Q: What does HSE12 give for Re2S2TeSe (P-4m2) (2 + 2 superlattice)?
A: The calculated energy band gap is 0.86 eV.